crystal	symmetry	case	method	remark	result
a-SiOₓ with x = 1.5 and one extra Ir atom	-	charge +2, mean over cells' lowest sites	r²SCAN	the glass is a bond-switching model	M<sub>tot</sub> 1 Bohr magnetons
acetic acid adsorbed on Si(111), with one OH on each top Si atom	-	coverage 0.87 per nm², intact	r²SCAN+rVV10	an idealized termination	sum of the net atomic Bader charges over the adsorbate 0.01 e; shift in the local vacuum level above the surface upon adsorption -0.23 eV
orthorhombic (oIII, Pca2_1) ZrO<sub>2</sub> with 3.12% of its oxygen sites left vacant without charge compensation	-	clamped to the polar phase's (001) plane at -2% biaxial strain, in its own lowest orientation, Zr32O62 cell	HSE06 on r²SCAN+rVV10 geometries	not checked against measurements	energy relative to the polar orthorhombic Pca2_1 film -16.6 meV per formula unit
amorphous InGaZnO_x (In/Ga/Zn molar ratio 2/3/1)	-	Ga atom (bonded to 4 O; 2.41 Å from the defect) at an O vacancy with one H 3.0 Å away (charge -1; as H on metal; the missing O was bonded to 2 Ga and 1 Zn; the metals nearest to the vacant site are Zn at 1.8 Å, In at 2.0 Å, In at 2.5 Å, Ga at 3.3 Å and Ga at 3.5 Å)	HSE06 on r²SCAN geometries	such values missed their lab check; a learned potential made the glass; metals trap two of the electrons, and in HSE06 such forms are almost never as stable as charge +1; includes a lasting rearrangement of the glass	⁷¹Ga quadrupole coupling constant (C_Q) -15.2 MHz
ferroelectric orthorhombic hafnium oxide	-	O<sub>i</sub>-O<sub>i</sub> pair, charge -1, spin 1/2, about C1 symmetry, nucleus: O with 1 O at 1.43 Å and 3 Hf at 2.08 to 2.69 Å, part of the defect, 3.0 Å from the atom with the most spin	HSE06	this charge is never the stable one; the electron may be partly the host's own	principal component of A(¹⁷O) with the smallest absolute value 0.38 MHz; ¹⁷O principal hyperfine coupling constant (middle by magnitude) 0.48 MHz; oxygen-17 hyperfine interaction tensor eigenvalue farthest from zero -0.66 MHz; core correction A<sub>1c</sub> to the ¹⁷O Fermi-contact hyperfine coupling 0.05 MHz
amorphous InGaZnO_x (In/Ga/Zn molar ratio 2/1/1)	-	O atom (neighbours Zn at 2.06 Å (which has 4 O), In at 2.16 Å (5 O), In at 2.20 Å (6 O), In at 2.22 Å (6 O)), defect-free, quenched sample 7, 1 eV broadening, energy scale calibrated to ZnO's measured peak	r²SCAN with half a core hole	not checked against measurements; a learned potential made the glass	O K-edge absorption cross section at the 1st of 3 peaks 0.87 Mb; σ<sub>peak</sub> (O K-edge, 2nd of 3 peaks) 1.06 Mb; maximum cross-section of the 3rd of 3 peaks in the O K-edge absorption spectrum 0.84 Mb
NiSi2	Fm-3m	Cr on Si's site	PBEsol on r²SCAN geometries	not checked against measurements	defect formation energy of dissolved Cr, chemical potentials fixed by bulk Cr and bulk Si 0.68 eV
wurtzite AlN alloyed with Sr and Sn at 25% and 25% of the cation sites, respectively	-	stress-free, one quasi-random Al24Sr12Sn12N48 cell	r²SCAN+rVV10	this method missed its lab check; the gap is narrow, which makes responses unsure	square of the thickness-mode electromechanical coupling factor k<sub>t</sub> 6.7 %
gallium arsenide	-	Sn<sub>Ga</sub>-Vac<sub>Ga</sub> pair, charge 0, spin 1, about Cs symmetry, nucleus: Ga with 4 As at 2.44 to 2.47 Å, 4.58 Å from the atom with the most spin, mean of 2 alike	PBEsol on HSE06 geometries	probably depends on the cell's size	Voronoi spin population of the atom 0.010 electrons
Pca2₁ HfO<sub>2</sub> with 6.25% In on cation sites, compensated by vacancies on 1.56% of O sites	-	(001) film at -2% biaxial strain, one quasi-random Hf30In2O63 cell, lowest unconstrained path found for polarization reversal in 32 formula units	LDA	not checked against measurements	polarization switching barrier 35.1 meV per formula unit
amorphous ternary oxide containing indium and zinc in a mole ratio of 1 to 5	-	In atom (bonded to 5 O at 2.08 to 2.28 Å), defect-free, quenched sample 3	HSE06 on r²SCAN geometries	such values missed their lab check, which had only other elements; a learned potential made the glass	indium-115 quadrupolar coupling C_Q 370 MHz
palladium monosilicide	Pnma	(100) surface, MnP-type structure, axes b < a < c, 16.7 Å slab, a corrugated cut whose sides interlock by 0.03 Å, with Pd outermost on both sides, reconstructed in a cell of 6.13 × 6.91 Å, for the Pd atom 0.85 Å below the outermost atom	r²SCAN	-	QTAIM atomic charge -0.45 e; nearest Pd–Si separation 2.438 Å